DFT results

Ti(OiPr)4 adsorbed on chlorinated rutile TiO2(110), with 2.6 terminal Cl and 2.6 bridging Cl per nm² (coverage 0.44 per nm², intact) was studied in r2SCAN+rVV10 (remark: partly dissociated, with a bond stretched by over 18%; a bond of the surface opens), where its q_ads (Bader, net) equals 0.29 e and its adsorbate-induced shift of the vacuum level equals -0.88 eV.
Ca on Hf's site next to S on O's site in monoclinic HfO2 in P21/c (charge +1, spin 1/2, on the O site with 3 Hf at a mean 2.08 Å, about C1 symmetry, nucleus: O with 1 S at 2.09 Å and 3 Hf at 2.15 to 2.20 Å, 2.09 Å from the atom with the most spin) was studied in HSE06 (remark: this charge is never the stable one), where its ¹⁷O A_iso equals -56.8 MHz, its anisotropic part b of the ¹⁷O hyperfine interaction (A∥ = a_iso + 2b) equals -39.7 MHz, its ¹⁷O CQ equals -4.44 MHz, its quadrupole asymmetry parameter equals 0.29, its spin density integrated over the atom's Voronoi cell equals 0.238 electrons and its site-projected net spin of s character (PAW sphere) equals 0.008 electrons.
Within DD-r2SCAN, W on Cd's site in zinc-blende CdTe in F-43m (in its lowest form at each charge) (remark: not checked against measurements) is found to have a lowest principal value of the elastic dipole tensor for q = +1, EF = E_VBM (positive = expansive) of -1.8 eV, an elastic dipole P_mid (intermediate eigenvalue, positive for outward expansion of the crystal), charge +1, EF = VBM of -1.8 eV and a largest principal value of the elastic dipole tensor in charge state +1 with the Fermi level at the VBM (positive for lattice expansion) of 1.5 eV.
An In-for-Sn substitution next to an In-for-Sn substitution in cassiterite (SnO2) (ground-state configuration in each charge state) was studied in HSEsol (remark: the supercell may bias an open shell's anisotropy; not checked against measurements), where its formation energy sensitivity to equibiaxial tensile strain in the (001) plane for the defect with charge 0, ∂E_form/∂ε equals -145 meV/%, its rate of change of the formation energy with uniaxial-stress tensile strain along [100], q = 0, lowest value over orientations equals -32 meV/% and its dE_f/dε for uniaxial stress ∥ [100] (ε > 0 in tension, q = 0, max. over orientations) equals -26 meV/%.
Within TASK on r2SCAN+rVV10 geometries, a shorted capacitor of polar (Pca21) Hf0.5Zr0.5O2 (111) between Ru(0001) electrodes (6 cation planes thick, ordered alloy, hcp Ru strained to fit the film, abrupt single-domain model, polarization counted from cubic fluorite, with Al in place of the metal of the electrode's first plane at its top interface, polarized toward the top interface) (remark: not checked against measurements) is found to have a ΔΦB,n,top relative to the unmodified interface of -0.66 eV.
Within HSE06, an O vacancy defect next to an Y-for-Zr substitution in ordered Hf0.5Zr0.5O2 in Pc, monoclinic (O position, neighbour shell 1 Hf + 2 Zr averaging 2.11 Å, spin moment 0 μB at q = -1, 1 μB at q = -2, metastable at q = -1) (remark: one charge is never the lowest (negative U); the pair isn't bound at some charges) is found to have a ΔQ in the one-dimensional configuration coordinate diagram (-1/-2) of 2.29 amu^½ Å and a largest atomic displacement between the -1 and -2 charge states of 0.12 Å.
Within r2SCAN, an O atom (bonded to 4 Ga; to 3 Ga without the defect; 2.59 Å from the defect) at an O vacancy holding two H (charge 0; as two H on metals; the missing O was bonded to 3 Ga; nearest metals Ga at 1.8 Å, Ga at 1.9 Å, Ga at 2.0 Å, Ga at 2.8 Å and Ga at 3.2 Å) in a-Ga2O3 (remark: not checked against measurements; a learned potential made the glass; with the core hole its sign may differ) is found to have an initial-state O 1s binding energy relative to the average for oxygen in the defect-free film of 0.15 eV and a ΔEB(O 1s, initial state) with respect to the same site in the defect-free cell of 0.29 eV.
Within r2SCAN, the 15 O atoms (those within 4 Å of the defect) at an O vacancy with one H 2.2 Å away (charge -1; as H on metal; the missing O was bonded to 3 In and 1 Ga; the metals nearest to the vacant site are Ga at 1.6 Å, In at 2.2 Å, In at 2.5 Å, In at 2.5 Å and Ga at 3.4 Å) in a-InGaZnO (In:Ga:Zn = 2:1:2) (remark: not checked against measurements; a learned potential made the glass; it may ionize in a larger cell; metals trap two of the electrons, and in HSE06 such forms are almost never as stable as charge +1; without the cell's charged background, about 0.2 eV higher per unit of positive charge) is found to have an average initial-state O 1s core-level binding energy shift relative to the same atoms in the defect-free structure of -0.04 eV.
the homogeneous gas reaction in which B(CH3)3 and GeH4 swap ligands to yield BH(CH3)2 and GeH3CH3 was studied in ωB97M-V//ωB97X-D3(BJ) (remark: not checked against measurements), where its 298 K reaction enthalpy equals 25.5 kJ/mol, its Gibbs free energy change for the reaction at 100 °C and 1 bar equals 16.8 kJ/mol, its Gibbs free energy change for the reaction at 200 °C and 1 bar equals 13.9 kJ/mol, its Gibbs free energy change for the reaction at 300 °C and 1 bar equals 10.9 kJ/mol and its Gibbs free energy change for the reaction at 400 °C and 1 bar equals 7.8 kJ/mol.
Within TASK, a single oxygen vacancy flanked by 2 N that substitute for 2 O, near the interface of amorphous SiO2 on amorphous InGaZnO4 (6.4 Å into the a-InGaZnO4 from interface 1) (remark: one site in one model; a metastable level in HSE06; the glass itself may hold the carrier; a nearby site is lower; a lower state of another sort isn't counted; includes a wider rearrangement of the stack; an unsure charge correction; the same calculation in HSE06 missed its lab check) is found to have an E(+4/+3) − EV, with EV of amorphous InGaZnO4 of 0.39 eV.
ZnSe (space group F-43m) doped with 6.9×10²⁰ cm⁻³ Al occupying 3.12% of the Zn sublattice (regularly spaced neutral dopants, constrained to the pristine r2SCAN cell, no SO coupling) was studied in LAK on r2SCAN geometries (remark: the same calculation in HSE06 missed its lab check), where its calculated doping-induced band gap change between the host-like band edges equals 0.004 eV.
Within r2SCAN+rVV10, wurtzite AlN with 4.17% Nd on the cation sublattice (zero stress, one Al46Nd2N48 SQS supercell, best unconstrained minimum-energy path found for switching 48 f.u.) (remark: not checked against measurements) is found to have a ΔEsw (switching barrier) of 81.7 meV per formula unit.
the elementary step CoCl2* → CoCl* + Cl* over Al/Co-terminated CoAl(110) with 14.3 Al adatoms per nm² (slab area 0.91 × 10⁻¹⁴ cm² per cell) was studied in rev-vdW-DF2 (remark: this method puts whole depositions too far uphill; an adsorbed state may be short-lived; it may split as it lands; the surface itself rearranges), where its reaction energy with each species adsorbed separately equals -0.04 eV.
Within harmonic transition-state theory on optB88-vdW//rev-vdW-DF2, the surface step Ir(acac)(CO)2* → Ir(CO)2* + acac* on the iridium (111) surface predosed with 11.2 Al per nm² (1.61 nm² cell, acac: acetylacetonate) (remark: the same calculation in rev-vdW-DF2 missed its lab check on clean surfaces' barriers; the surface itself rearranges; the layer rearranges into a higher form than its reference, and a lower one may exist; the search may have missed a lower arrangement of the layer; no saddle was found on the path; may be too fast, as any rise to the separated fragments isn't counted) is found to have a log10 of the probability of reaction per surface impingement from the gas at 300 °C of 0.0.
Zn on Ga's site next to Zn on Ga's site in zinc-blende GaP in F-43m (charge -1, spin 1/2, about C2v symmetry, nucleus: P with 2 Ga at 2.32 Å and 2 Zn at 2.39 Å, with the most spin) was studied in HSE06 (remark: probably depends on the cell's size; the isotropic part lacks core polarization), where its isotropic ³¹P hyperfine coupling constant equals 39.1 MHz and its dipolar ³¹P hyperfine coupling T (A∥ = A_iso + 2T) equals 93.4 MHz.
A free-standing 1.3 nm diameter [001] nanowire of HfSi2 in Cmcm (30 atoms per repeat, as Hf10Si20, 300 K, current along the wire, by projection on atomic spheres) was studied in r2SCAN, where its relative contribution of under-coordinated atoms to the ballistic conductance equals 81.0 %.
Within harmonic transition-state theory on r2SCAN+rVV10//rev-vdW-DF2, the reaction AlH3(N(CH3)3)* → AlH3* + N(CH3)3* on Al/Cu-terminated θ-CuAl2(101) (remark: the same calculation in rev-vdW-DF2 missed its lab check on barriers; the barrier may be far too high, as the path may not begin at the reactant's lowest pose; it probably has a faster way to split) is found to have a log10 of the reverse rate constant in s⁻¹ at 300 °C, per site at unit coverages of 5.8 and a log10 of the probability of reaction per surface impingement from the gas at 300 °C of 0.0.
Manganese on the germanium site at the undissociated screw dislocation in Ge in Fd-3m, cubic (Burgers vector 1/2⟨110⟩, line along ⟨110⟩, core structure: glide set, reconstructed with a double period, one defect per 16.1 Å of line) was studied in HSE06 on r2SCAN geometries (remark: the same calculation in r2SCAN missed its lab check in Si; an electronic state is unsure), where its binding energy to the dislocation, positive if they attract, Fermi level 48% of the way up the gap, charge -1 at the core and -2 in the bulk equals 1.10 eV, its segregation energy to the dislocation for charge state 0, sign chosen so that positive means attraction equals 1.20 eV and its segregation energy to the dislocation for charge state -1, sign chosen so that positive means attraction equals 1.14 eV.
F on O's site in amorphous In-Ga oxide (In:Ga = 2:1) (mean over sites) was studied in HSE06 (relaxed in HSE06) (remark: a learned potential made the glass; not checked against measurements; the sites that gave a value needn't be typical; some of the neutral vacancies are shallow in r2SCAN, and may ionise in a larger cell), where its Fermi level, counted upwards from the conduction band minimum, at which the ion takes two electrons and parts into a neutral O vacancy and a distant ion (charge +1) equals 0.91 eV.
Within RPBE, a Si dangling bond backed by two O and one Ge near the interface of SiO2 on the (001) face of Ge (1.1 Å into the amorphous SiO2 from interface 2, total charge 0, reaction: Si• + NH3 → Si-NH2 + H) (remark: one path at one site in one model; the bonds that change differ from those named; the released atom ends up bonded, not free; not checked against measurements) is found to have a transition-state energy relative to the isolated neutral dangling bond and gas-phase NH3 of 0.85 eV.
Bromine trapped by the aluminum vacancy in Ru2Al3 in I4/mmm, tetragonal (energetically preferred site on the aluminum sublattice, bromine adjacent to 5 Ru and 5 Al) was studied in r2SCAN, where its partial charge on bromine from Bader analysis equals -0.54 e and its QTAIM atomic basin volume of Br equals 16.2 Å^3.
Within rev-vdW-DF2, the reaction H2* + I* → HI* + H* on Al/Cu-terminated η2-CuAl(001) (axes b < c < a) (remark: not checked against measurements) is found to have a reaction energy with each species adsorbed separately of 1.37 eV.
A Zn atom (neighbours O at 1.93, 2.04 and 2.04 Å; H at 1.69 Å; nearest metal Zn at 2.70 Å; 1.69 Å from the defect) at an O vacancy holding one H (charge 0; as H on metal; the missing O was bonded to 1 Ga and 3 Zn; nearest metals Zn at 1.7 Å, Zn at 1.9 Å, Ga at 2.1 Å, Zn at 2.2 Å and In at 3.4 Å) in a-InGaZnO4 was studied in r2SCAN (remark: a learned potential made the glass; it may ionize in a larger cell; this form is never the stable one in HSE06), where its spin-up minus spin-down s-electron count in the atomic PAW sphere equals -0.004 electrons, its p-orbital spin population in the atom's PAW sphere equals 0.014 electrons and its local d spin magnetization in the PAW sphere equals 0.029 electrons.
Ca migration by the vacancy mechanism in VN in P-6m2 (on V's site, paired with a vacancy of V, rich limits set by the pure elements or spontaneous vacancies, ignoring other compounds) was studied in r2SCAN (remark: this method missed its lab check; a structure wasn't relaxed in its final electronic state; diffusion in real samples may be far faster), where its diffusion activation energy at the equilibrium vacancy concentration under V-rich conditions equals 6.37 eV and its diffusion activation energy at the equilibrium vacancy concentration under N-rich conditions equals 3.66 eV.